Calculated properties

PBE gives Hg4Se3S [P-43m] a formation energy referenced to the F-43m phases of HgS and HgSe of 3.636 meV atom⁻¹.